Calculated properties

crystal, space group, system, functional, remark, result
WPb3S4Se4, R3m, -, mBEEF, doubtful: it includes the strain energy of another functional's geometry, ΔEf -0.28 eV atom⁻¹
tetragonal NbTaGe, #139, -, r²SCAN, -, cell parameter a 3.819 Å; unit cell dimension c 14.24 Å; crystal density 11.08 g/cc; mean NN distance 2.668 Å
cubic antiperovskite Ba3SnO, -, "+3% biaxial strain in the (001) plane, other dimensions held", PBEsol, -, "strain energy per atom 16.10 meV per atom; average in-plane normal stress (+ tensile, − compressive) 2.551 GPa"
orthorhombic Ca2Co2Cu, #71, -, SevenNet-l3i5 (machine-learned potential), doubtful: it relaxed to a cell whose proportions differ from the given one's by over 8%, ΔEf 0.06 eV atom⁻¹
tetragonal CuPS3, #136, -, SevenNet-l3i5 (machine-learned potential), -, atomic volume 22.0 Å^3/atom
double perovskite Ca2MgWO6, -, -, PBEsol, -, strong-absorption onset (α = 10 μm⁻¹) 3.661 eV; optical reflectance for 589 nm light 17.04 %; refractive index at 589 nm 2.406; optical extinction coefficient at a wavelength of 589 nm 0.000; refractive index at 193 nm 1.663; optical extinction coefficient at a wavelength of 193 nm 0.294
rhombohedral ZnSnN2, #160, started as Cm, rev-vdW-DF2, -, ΔE relative to R3m 0.07 meV per atom
ScSbSe3, -, "sheet, +1.6% biaxial strain in its plane", PBEsol, -, hole effective mass mh* harmonically averaged over directions 0.377 m0; strain energy per atom 3.692 meV per atom; mean in-plane stress (σxx + σyy)/2 (negative in compression) 1.474 N/m
tetragonal Cd2ZnS2Se, #107, -, HSE06, -, calculated minimum vertical band gap 1.653 eV
rhombohedral NbNi4, #166, -, HSE06, doubtful: the cell isn't fully relaxed, atomic volume 12.7 Å^3/atom
LiCdInSe3, Cm, +3% biaxial strain in the (010) plane, HSE06, -, atomic volume 28.3 Å^3/atom
tetragonal Ag2LiSbS4, #121, -, WC, doubtful: it includes the strain energy of another functional's geometry, ΔEf -0.34 eV atom⁻¹
Sr2HfSe4, I4/mmm, -, HSE06, -, calculated band gap 0.88 eV
trigonal Mg3Zn3Se5Te, #156, -, SCAN0, -, calculated minimum vertical band gap 2.764 eV; median optical excitation energy 7.464 eV
monoclinic Sb2SSeTe, #12, -, r²SCAN+D3(BJ), without LO-TO splitting, highest phonon wavenumber at q = 0 (without LO–TO splitting) 220 cm⁻¹
cubic Ba2FePbO6, #225, -, HSE12s, not the ground state, calculated band gap 0.00 eV
triclinic C4H20B4Cl2N2O6, #2, at 1 GPa, r²SCAN+D4, -, atomic volume 8.7 Å^3/atom
HfZr2C2, P3m1, -, MS1, doubtful: it includes the strain energy of another functional's geometry, ΔEf -0.76 eV atom⁻¹
cubic TaRuFeIn, #216, -, N12, -, elastic modulus C44 108.2 GPa; Poisson's ratio (Hill) 0.290; polycrystalline longitudinal elastic wave velocity vl 5.390 km/s; polycrystalline transverse sound velocity 2.929 km/s; elastic Debye temperature θD 395.9 K
monoclinic Ti5CrN6, #12, -, HSEsol, not the ground state, calculated band gap 0.00 eV
rhombohedral Hf3Fe4Al, #166, -, PET-OMat-S (machine-learned potential), -, compression modulus 169 GPa
Ti4O5, I4/m, -2% biaxial strain in the (001) plane, GFN1-xTB (tight binding), -, atomic volume 10.0 Å^3/atom
hexagonal Mo4AlGeC2, #187, -1.2% biaxial strain in the (10-10) plane, r²SCAN, -, unit cell dimension c 12.84 Å; crystal density 8.043 g/cc; mean NN distance 2.257 Å; minimum first-shell coordination distance d_min of Mo 2.099 Å; longest center-to-vertex distance in the Mo coordination polyhedron 2.137 Å; strain component in the direction normal to (10-10) 1.061 %
orthorhombic Lu2Zn3Si, #69, -, HSE06, -, ΔEf -0.48 eV atom⁻¹